With Boltzmann equation in PET-MAD, on a structure that the potential relaxed and DFT didn't, we obtain for ZnS (F4̄3m) (temperature: 300, grain: 20) a mean lattice thermal conductivity at 300 K by the Boltzmann equation in a learned potential of 44.39 W/(m K), a lattice thermal conductivity in its best direction at 300 K by the Boltzmann equation in a learned potential of 44.39 W/(m K), a lattice thermal conductivity in its worst direction at 300 K by the Boltzmann equation in a learned potential of 44.39 W/(m K), a ratio of the best direction's lattice thermal conductivity to the worst's at 300 K by the Boltzmann equation in a learned potential of 1.00, a mean lattice thermal conductivity with one isotope of each element at 300 K by the Boltzmann equation in a learned potential of 50.77 W/(m K) and a mean width of the phonons, as a share of their frequency, at 300 K by the Boltzmann equation in a learned potential of 1.83 %. When it is measured, the thermal conductivity is 0.26 W/(cm K) (zincblende, 300 K).